DFT results

compound  case  method  remark  ¹⁷O C_Q [MHz]  electric field gradient asymmetry parameter
amorphous In-Ga-Zn oxide (In:Ga:Zn = 1:2:1)  O atom (bonded to 1 In, 2 Ga and 1 Zn; 3.21 Å from the defect) at interstitial H (charge -1; as a hydroxyl; nearest metals Ga at 2.4 Å, Zn at 2.6 Å, In at 3.0 Å, Ga at 3.1 Å and Ga at 3.5 Å)  DFT (r2SCAN)  such values missed their lab check; a learned potential made the glass; it may ionize in a larger cell; metals trap two of the electrons, and in HSE06 such forms are almost never as stable as charge +1  4.48  0.47